DFT results

With HISS, we obtain for Co on Hf's site in monoclinic HfO2 [P21/c] (net spin 2 μB at charge +1 and 3 μB at charge 0, in a metastable form at charge 0) (remark: the same atoms are lower as another defect; the spin is unsure; a lower electronic state was found; such values missed their lab check) a classical (Franck-Condon) emission energy for radiative electron capture at charge +1 of 4.35 eV.